HSE06-D3(BJ)//r²SCAN+rVV10 run on clean In0.5Ga0.5As(110), etch step (*As)2(*Br)2InBr → the surface without it + InBr3(g) (InBr3 leaving; once the site has reacted with 3 Br2), 1.46 nm² supercell (remark: not checked against measurements; the alloy is an ordered stand-in; the products lie above the transition state; the saddle covers only part of the step) finished: energy barrier = 0.77 eV, overall activation energy with desorption included, taken as the largest climb from any state to a later one = 1.88 eV
LAK on r²SCAN geometries run on amorphous In-Ga-O with In:Ga = 1:5, Ga atom (bonded to 4 O at 1.82 to 1.87 Å) (the 2nd highest in coupling of 3 such), quenched, defect-free, sample ID 4 (remark: such values missed their lab check; a learned potential made the glass) finished: ⁷¹Ga quadrupolar coupling constant C_Q = 16.3 MHz